In-Ga-Zn oxide (amorphous, 1:1:4 metal atomic ratio), In atom (bonded to 5 O; 3.76 Å from the defect) at an O vacancy with one H 3.4 Å away (charge -1; as H on metal; the missing O was bonded to 1 Ga and 2 Zn; the metals nearest to the vacant site are Zn at 1.6 Å, Zn at 1.7 Å, Zn at 2.1 Å, Zn at 2.2 Å and Zn at 3.3 Å) by LAK on r²SCAN geometries (remark: such values missed their lab check, which had only other elements; a learned potential made the glass; it may ionize in a larger cell; metals trap two of the electrons, and in HSE06 such forms are almost never as stable as charge +1; includes a lasting rearrangement of the glass; the sign means little, as η is near 1) -> ¹¹⁵In quadrupolar coupling constant C_Q -115 MHz
bond scission of adsorbed Co(CH2CHCH2)(CO)3 that gives Co(CH2CHCH)(CO)3* and H* on cobalt (0001) by harmonic transition-state theory on rev-vdW-DF2 (remark: this method missed its lab check on barriers; a ligand is bound by another atom than usual; it probably has a faster way to split) -> log10 kf(200 °C) in s⁻¹ 9.1, log10 kf(300 °C) in s⁻¹ 9.8, log10 kf(400 °C) in s⁻¹ 10.3
amorphous indium-gallium oxide (1:2 In:Ga), In atom (with a share of the trapped electrons; neighbours O at 2.11, 2.13, 2.16 and 2.30 Å; nearest metal In at 2.77 Å; 2.87 Å from the defect) at interstitial H (charge -1; as a hydroxyl; nearest metals Ga at 2.4 Å, Ga at 2.4 Å, Ga at 2.5 Å, Ga at 2.7 Å and In at 2.9 Å) by LAK ΔSCF on r²SCAN geometries (remark: not checked against measurements; a learned potential made the glass; metals trap two of the electrons, and in HSE06 such forms are almost never as stable as charge +1; includes a lasting rearrangement of the glass; without the cell's charged background, about 0.2 eV higher per unit of positive charge) -> In 3d core-level binding energy shift relative to the In average in the defect-free film -0.31 eV
reconstruction of clean monoclinic HfO2(001) in which 2 F were then put in place of O at 2.8 per nm², recoil ejection of HfF from the surface, outward normal kick, whole HfF moiety with shared ligands, anchored by 4 Hf-O, 1 Hf-F and 1 F-Hf bonds, Hf 1.21 Å below the highest atom, 1.06 nm² cell, 0 K by DFT-r2SCAN -> average QTAIM charge of the F atoms directly bonded to it before the impulse -0.74 e, average QTAIM charge of the Hf atoms directly bonded to it before the impulse 2.63 e, average QTAIM charge of the O atoms directly bonded to it before the impulse -1.30 e
monoclinic gallia, (Fe(Ga)–Zn(Ga)) defect complex, most stable geometry for each charge state by DFT-HSE06 (remark: the supercell may bias an open shell's anisotropy; not checked against measurements) -> formation energy sensitivity to equibiaxial tensile strain in the (001) plane for the defect with charge 0, ∂E_form/∂ε -13 meV/%, ∂E_form/∂ε for [100] uniaxial loading with free lateral relaxation, tensile strain positive, charge 0 -3 meV/%
In-Ga-Zn oxide (amorphous, 1:4:1 metal atomic ratio), In atom (neighbours O at 2.07, 2.09, 2.12, 2.27 and 2.28 Å; nearest metal Ga at 2.97 Å; 3.85 Å from the defect) at an O vacancy holding one H (charge 0; as H on metal; the missing O was bonded to 1 In and 2 Ga; nearest metals Ga at 1.7 Å, In at 2.2 Å, Ga at 2.9 Å, Ga at 3.2 Å and Ga at 3.6 Å) by HSE06 on r²SCAN geometries (remark: a learned potential made the glass; it may ionize in a larger cell; this form is never the stable one in HSE06) -> s-like net spin within the atom's PAW radius 0.003 electrons, p-electron spin moment of the atom within its PAW sphere 0.000 electrons, atomic d spin population ρd within the PAW radius 0.000 electrons
wurtzite AlN (P63mc), Be on Al's site next to Ti on Al's site, charge -1, spin 1/2, about Cs symmetry, nucleus: N with 3 Al at 1.87 Å and 1 Ti at 2.14 Å, 2.14 Å from the atom with the most spin by DFT-HSE06 -> atomic p spin population ρp (PAW sphere) 0.001 electrons
In-Ga-Zn oxide (amorphous, 1:1:2 metal atomic ratio), H atom (of a hydroxyl; nearest O at 0.996 and 1.65 Å; its O has Ga at 1.85 Å (which has 4 O), Zn at 1.97 Å (4 O)) at interstitial H (charge -1; as a hydroxyl; nearest metals Ga at 2.3 Å, Zn at 2.5 Å, Ga at 2.5 Å, Ga at 2.8 Å and Zn at 3.0 Å) by LAK on r²SCAN geometries (remark: such values missed their lab check, which had only other elements; a learned potential made the glass; metals trap two of the electrons, and in HSE06 such forms are almost never as stable as charge +1; includes a lasting rearrangement of the glass) -> electric quadrupole coupling constant C_Q of the ²H nucleus 0.197 MHz, EFG asymmetry parameter η 0.12
α-cristobalite SiO2(101) with 4.9 single silanols per nm², reaction O-H* + O-SiCl3* → (O)2SiCl2* + HCl (later ligand exchange; following O-H* + SiCl4 → O-SiCl3* + HCl; the grafted Si is bonded to one O of the surface), 1.63 nm² cell by ωB97M-V//r²SCAN+rVV10 (remark: not checked against measurements) -> ΔE_rxn (separated products) 0.26 eV, surface reaction energy excluding product desorption -0.05 eV, desorption energy of the gaseous product 0.31 eV
bare WC(0001), ending in W, ordered monolayer of the phosphonic acid C8H19O3P (R-PO(OH)2 → RPO3H* + ½ H2, R = octyl), molecular coverage 3.9 nm⁻², 2 per periodic cell by optB88-vdW on rev-vdW-DF2 geometries (remark: not checked against measurements; noisy by about 0.05 eV) -> work function of the unfunctionalized surface 5.10 eV
Si0.5Ge0.5(100)-(2×1):H (one H per dimer atom), etch step (*Ge)2(*SiH)Ge• + CH2F2(g) → (*Ge)2(*SiH)GeF + CH2F(g) (the dangling bond taking F from CH2F2), simulation cell of 1.22 nm² by HSE06-D3(BJ)//r²SCAN+rVV10 (remark: its k-points omit Γ, so the gap may be too wide; one random arrangement of the alloy) -> calculated electronic band gap of the thin slab prior to the step, with surface states included 1.24 eV, energy of the highest occupied state of the initial slab, referenced to vacuum -5.15 eV, LUMO level of the slab before the etch step (E_vac = 0) -3.92 eV, calculated energy gap Eg of the thin slab with its surface states at the transition state 0.98 eV, calculated HOMO–LUMO gap of the thin slab after the step (including surface states, any gaseous product removed) 2.04 eV, highest occupied energy level of the slab relative to vacuum after the reaction step and removal of any gaseous product -5.60 eV
Sn_2 on H-terminated Si(100)-(2×1), one H per dimer atom, best structure from the search, no reaction with the substrate by rev-vdW-DF2 (remark: the same calculation in r2SCAN+rVV10 missed its lab check; the intact adatom is only metastable; rests on an intact structure that is metastable against reacting with the surface; the flat form isn't level) -> per-atom dissociation energy of the supported cluster into isolated adatoms 0.82 eV, detachment energy of one atom to an isolated adatom 1.64 eV
amorphous gallium-zinc oxide (2:1 Ga:Zn), O atom (bonded to 2 Ga and 1 Zn; 3.29 Å from the defect) at an O vacancy holding two H (charge 0; as two H on metals; the missing O was bonded to 3 Ga; nearest metals Ga at 1.8 Å, Ga at 2.1 Å, Ga at 2.2 Å, Zn at 3.4 Å and Ga at 3.5 Å) by HSE06 on r²SCAN geometries (remark: such values missed their lab check; a learned potential made the glass) -> oxygen-17 quadrupolar coupling C_Q 5.46 MHz
amorphous gallium-zinc oxide (1:2 Ga:Zn), Ga atom (bonded to 5 O; 2.73 Å from the defect) at interstitial H (charge +1; as a hydroxyl; nearest metals Ga at 2.4 Å, Zn at 2.5 Å, Zn at 2.5 Å, Zn at 2.7 Å and Zn at 2.7 Å) by DFT-r2SCAN (remark: such values missed their lab check; a learned potential made the glass; includes a lasting rearrangement of the glass) -> C_Q(⁷¹Ga) 16.9 MHz, EFG asymmetry parameter η 0.85
amorphous Ga-Zn oxide (Ga:Zn = 1:1), Ga atom (with a share of the trapped electrons; neighbours O at 1.84, 1.89 and 1.94 Å; nearest metal Ga at 2.47 Å; 4.33 Å from the defect) at interstitial H (charge -1; as a hydroxyl; nearest metals Zn at 2.4 Å, Zn at 2.5 Å, Ga at 2.6 Å, Zn at 2.7 Å and Ga at 2.9 Å) by LAK ΔSCF on r²SCAN geometries (remark: not checked against measurements; a learned potential made the glass; metals trap two of the electrons; without the cell's charged background, about 0.2 eV higher per unit of positive charge) -> Ga 2p core-level binding energy shift relative to the Ga average in the defect-free film -0.69 eV
amorphous indium-gallium oxide (1:1 In:Ga), O atom (neighbours Ga at 1.96 Å (which has 4 O), Ga at 2.00 Å (4 O), In at 2.15 Å (5 O), In at 2.23 Å (6 O); 2.98 Å from the defect) at an O vacancy (charge +2; the missing O was bonded to 1 In and 2 Ga; nearest metals In at 2.2 Å, Ga at 2.4 Å, Ga at 2.8 Å, In at 2.9 Å and In at 3.4 Å), broadened by 1 eV, energy scale aligned to the experimental peak of ZnO by LAK with a full core hole on r²SCAN geometries (remark: not checked against measurements; a learned potential made the glass; includes a lasting rearrangement of the glass) -> oxygen K-edge photoabsorption cross section at peak 1 of 2 1.95 Mb, σ_peak (O K-edge, 2nd of 2 peaks) 0.66 Mb
rearranged form of amorphous Al2O3 with F, then modified (O replaced by 2 F: 0.9 per nm²), recoil ejection of AlF from the surface, 27.5 eV recoil along the outward surface normal applied to AlF as a unit, bridging ligands included, 3 Al-O, 1 Al-F and 1 F-Al surface bonds, Al 3.95 Å beneath the topmost atom, 1.11 nm² supercell, T = 0 K, single MD trajectory by r²SCAN molecular dynamics (remark: a learned potential made the glass) -> normal kinetic energy of AlF at 5.09 fs 24.77 eV, normal kinetic energy of AlF at 10.61 fs 18.89 eV, normal kinetic energy of AlF at 16.87 fs 12.31 eV, normal kinetic energy of AlF at 23.86 fs 8.23 eV, normal kinetic energy of AlF at 33.2 fs 5.97 eV, normal kinetic energy of AlF at 43.93 fs 4.79 eV
amorphous indium-gallium oxide (2:1 In:Ga), H atom (of a hydroxyl; nearest O at 0.990 and 2.58 Å; its O has Ga at 2.09 Å (which has 6 O), In at 2.14 Å (4 O), In at 2.26 Å (6 O); H at 1.44 Å) at two interstitial H from a split H2 (charge 0; as one H on metal and a hydroxyl; the metals nearest to either H are In at 1.8 Å, Ga at 2.6 Å, In at 2.7 Å, In at 2.7 Å and In at 2.8 Å) by DFT-r2SCAN (remark: such values missed their lab check, which had only other elements; a learned potential made the glass) -> electric quadrupole coupling constant C_Q of the ²H nucleus 0.226 MHz, EFG asymmetry parameter η 0.01
elementary step IrO(acac)* → IrO* + acac* over the Ir(100) slab, acac: acetylacetonate by rev-vdW-DF2 (remark: this method puts whole depositions too far uphill) -> reaction energy for separately adsorbed reactants and products -1.05 eV
amorphous gallium-zinc oxide (1:5 Ga:Zn), O atom (bonded to 2 Ga and 1 Zn; 2.73 Å from the defect) at interstitial H (charge -1; as a hydroxyl; nearest metals Zn at 2.4 Å, Zn at 2.4 Å, Zn at 2.5 Å, Ga at 2.6 Å and Zn at 2.8 Å) by DFT-r2SCAN (remark: such values missed their lab check; a learned potential made the glass; metals trap two of the electrons, and in HSE06 such forms are almost never as stable as charge +1) -> oxygen-17 quadrupolar coupling C_Q 5.24 MHz, EFG asymmetry parameter η 0.29
4H-carborundum, point defect S(C), 4H polytype, charge 0, Cs symmetry, atom: the defect's S, with 4 Si as neighbours by DFT-r2SCAN -> on-site force constant along the stiffest axis (all other atoms fixed) 20.3 eV/Å², on-site force constant along the intermediate principal axis (all other atoms fixed) 20.0 eV/Å², smallest eigenvalue of the on-site force-constant matrix with all other atoms held fixed 13.1 eV/Å²
Mo diffusion along the Σ3(111)[1-10] symmetric tilt GB in bcc W by RPBE (remark: the same calculation in r2SCAN missed its lab check) -> energy barrier for migration along [1-10] of the pair formed by Mo on a W site and a W vacancy 0.71 eV, energy barrier for migration along [11-2] of the pair formed by Mo on a W site and a W vacancy 0.71 eV, Em^[1-10] (Mo interstitial/interstitialcy) 1.44 eV, Em^[11-2] (Mo interstitial/interstitialcy) 1.44 eV
amorphous Al2O3 on amorphous In3GaZn2O8, In atom (bonded to 5 O at 2.06 to 2.31 Å and 1 F at 2.27 Å; bonded to the added F; 6.6 Å into the amorphous In3GaZn2O8 from the other interface) at an O vacancy with added 2 F (charge 0; 6.6 Å into the amorphous In3GaZn2O8 from the interface) in a stack by DFT-HSE06 (remark: one small model of the interface; includes a wider rearrangement of the stack) -> IAO atomic charge of indium in the electronic ground state 1.19 e
rock salt GaN with Li on 8.33% of the cation sites and P on 8.33% of the cation sites, stress-free, one quasi-random Ga40Li4P4N48 cell by DFT (LDA) (remark: the same calculation in r2SCAN+rVV10 missed its lab check) -> energy relative to the wurtzite-type (B4) structure 620.9 meV per formula unit
hydroxylated wurtzite ZnO(0001) surface with 5.6 OH per nm² in bridge sites, surface O atom (bonded to Zn, and to C of the adsorbate; accepting an H bond from O; 0.6 Å above the adsorbate-free surface's top heavy atom) beside intact adsorbed hexafluoroacetylacetone (enol), adsorbate coverage of 0.92 per nm² by r²SCAN ΔSCF on r²SCAN+rVV10 geometries (remark: its lab check passed, but had no case like this; the slab has an unscreened polarization field; the slab's own field lowers the top's lines by roughly 0.2 eV against the substrate's; a bond of the surface opens) -> O 1s core ionization energy (relative to the vacuum level of the surface with no adsorbate, calibrated using one experimental peak) 534.20 eV, O 1s CLS relative to the substrate component 0.92 eV, initial-state term of ΔEB(O 1s) relative to the substrate line -0.14 eV
HCOOH adsorbed on Rh(111) precovered with 1.3 (Cp) per nm², 1.57 nm² cell by rev-vdW-DF2 (remark: this method missed its lab check on clean surfaces; an adsorbed state may be short-lived; the clean surface's cell may differ in width) -> shift in adsorption energy vs. the clean surface (positive if weaker) 0.06 eV
interfacial Ti at coincident Rh(111)/w-AlN(000-1) (N-terminated), Γ = 1/0.75 atoms/nm², 4:3 interface supercell, twisted by 30°, AlN lattice strained -0.1% and -0.1% by DFT-r2SCAN (remark: this method missed its lab check; an idealized interface, with no sites tried inside the AlN) -> change in Griffith work of interfacial separation per solute atom (Rice-Wang, negative if embrittling), solute on the rhodium fracture surface 0.56 eV, solute-induced change in work of separation, with the solute on the Rh side after fracture 0.12 J/m²
elementary step Si2H6(ads) → SiH3SiH2(ads) + H(ads) on CO-precovered (5.7 nm⁻²) δ-Ni2Si(100) with Ni termination, indexed in the b < a < c setting, in-plane cell area 1.05 nm² by optB88-vdW//rev-vdW-DF2 (remark: the same calculation in rev-vdW-DF2 missed its lab check on clean surfaces' barriers; an adsorbate has partly split; it may split as it lands) -> activation barrier relative to the adsorbed reactant 0.18 eV
amorphous In-Ga oxide (In:Ga = 3:1), Ga atom (bonded to 4 O; 2.89 Å from the defect) at an O vacancy (charge 0; the missing O was bonded to 4 In; nearest metals In at 1.7 Å, In at 2.3 Å, In at 2.6 Å, In at 2.7 Å and Ga at 2.9 Å) by HSE06 on r²SCAN geometries (remark: such values missed their lab check; a learned potential made the glass; it may ionize in a larger cell) -> C_Q(⁷¹Ga) 22.3 MHz
the reaction NH3* → NH2* + H* on Ru(0001) precovered with 2.9 CH2CHCH2 per nm², 1.02 nm² cell by r²SCAN+rVV10//rev-vdW-DF2 (remark: the same calculation in rev-vdW-DF2 missed its lab check on clean surfaces' barriers; any barrier to entering the layer is left out) -> transition-state energy relative to the gas-phase reactant 0.22 eV
bare GaN (10-10) substrate, C atom (bonded to 3 H and O) of intact adsorbed MeOH, adsorbate coverage of 1.01 per nm² by r²SCAN on r²SCAN+rVV10 geometries (remark: at best metastable, as a reacted form is lower) -> initial-state Bader charge of C (no core hole) 0.38 e, Bader charge of C with the core hole (hole charge included) -0.64 e, change in adsorbate Bader electron population from the ground state to the core-hole state (overestimates electron transfer) 0.20
amorphous indium-zinc oxide (1:3 In:Zn), Zn atom (neighbours O at 2.04, 2.07, 2.09, 2.12 and 2.12 Å; nearest metal Zn at 2.99 Å), quenched, defect-free, sample ID 7 by DFT-r2SCAN (remark: not checked against measurements; a learned potential made the glass) -> Zn 1s binding energy shift without final-state effects, relative to the Zn average in the defect-free film -0.14 eV